Task: estimate the r2SCAN+rVV10 result for Pb4Sn11VTe16 (space group Cm, monoclinic).
Answer: bulk elastic modulus 37 GPa

Task: estimate the r2SCAN result for LaTiSbO6 (space group P312, trigonal).
Answer: bulk elastic modulus 145 GPa

Task: estimate the r2SCAN result for WC-type ZrSe.
Answer: bulk elastic modulus 126 GPa

Q: What does r2SCAN give for rutile WO2?
A: The bulk elastic modulus is 316 GPa.

Task: estimate the r2SCAN result for ZrCoNi (space group Imma).
Answer: bulk elastic modulus 165 GPa

Q: What does r2SCAN give for Mg2ZnP2 (space group P3m1, trigonal)?
A: The bulk elastic modulus is 71 GPa.

Q: What does r2SCAN+rVV10 give for InAsTe2 (space group R-3m)?
A: The bulk elastic modulus is 47 GPa.

Task: estimate the r2SCAN+rVV10 result for Hf2ZrN4 (space group Cmcm, orthorhombic).
Answer: bulk elastic modulus 251 GPa